We ran GFN1-xTB (tight binding) on GaAlAs2 (Pmn21) and found that its relative energy E_rel (reference: Cm ordering) is 2.235 meV/atom.